Simulation summary

DFT-PBEsol gives Ta2SiGe (Pmm2) a distance from tantalum to the furthest atom in its first coordination sphere of 3.174 angstrom.
DFT-PBE gives Ta$_{3}$CN$_{2}$ (Amm2, #38) a distance from tantalum to the furthest atom in its first coordination sphere of 2.195 angstrom.
DFT-PBEsol predicts that Ta$_{2}$O$_{5}$ (Cmmm, #65) ((001) biaxial strain, ε = -1%) has a distance from tantalum to the furthest atom in its first coordination sphere of 2.173 angstrom and a strain along the (001) plane normal of 0.110 %.
DFT-r2SCAN gives ZrTaNb2N4 (Pmm2) (-2% biaxial strain in the (001) plane) a distance from tantalum to the furthest atom in its first coordination sphere of 2.215 angstrom and a strain along the (001) plane normal of 1.304 %.
DFT-r2SCAN predicts that WTaIrPt (Pmm2, #25) (under 12 GPa pressure) has a distance from tantalum to the furthest atom in its first coordination sphere of 2.826 angstrom and a ΔV/V of -3.526 %.
DFT-r2SCAN gives Ta$_{5}$NbN$_{6}$ (Cm, #8) ((010) biaxial strain, ε = +1%) a distance from tantalum to the furthest atom in its first coordination sphere of 2.181 angstrom and a strain along the (010) plane normal of -0.448 %.
DFT-PBE predicts that Ta$_{3}$Mo$_{2}$C$_{5}$ (Immm, #71) ((100) biaxial strain, ε = +1%) has a distance from tantalum to the furthest atom in its first coordination sphere of 2.241 angstrom and a strain along the (100) plane normal of -0.611 %.
DFT-PBE predicts that TaNb$_{2}$VO$_{10}$ (Pm, #6) (uniaxial [010] strain of -2.4%) has a distance from tantalum to the furthest atom in its first coordination sphere of 2.274 angstrom and an average transverse strain of 0.786 %.
PBE+D3(BJ) gives PdTa$_{2}$S$_{2}$Se$_{4}$ (C2/m, #12) ((010) biaxial strain, ε = +1%) a distance from tantalum to the furthest atom in its first coordination sphere of 2.749 angstrom and a strain along the (010) plane normal of -0.250 %.
DFT-PBEsol gives ScPb$_{2}$TaO$_{6}$ (Amm2, #38) a distance from tantalum to the furthest atom in its first coordination sphere of 1.959 angstrom.
DFT-PBEsol gives Li2TaNbO6 (C2) (-0.5% biaxial strain in the (100) plane) a distance from tantalum to the furthest atom in its first coordination sphere of 2.025 angstrom and a strain along the (100) plane normal of 0.048 %.
DFT-PBEsol predicts that Ta2W3 (Fmmm) (-1.2% biaxial strain in the (010) plane) has a distance from tantalum to the furthest atom in its first coordination sphere of 2.792 angstrom and a strain along the (010) plane normal of 1.226 %.